formula  case  method  remark  acceptor ionization energy (0/-1) [eV]  charge-state transition level (-1/-2) referenced to the VBM [eV]  charge-state transition level (-2/-3) referenced to the VBM [eV]  charge-state transition level (-1/-3) referenced to the VBM [eV]
glassy silicon-nitrogen (42.9 at.% Si and 57.1 at.% N)  indium substitutional on silicon (In$_{\mathrm{Si}}$), avg. over sites  r²SCAN  the same calculation in HSE06 failed its lab check in oxides; a learned potential made the glass  0.31  2.66  2.79  2.73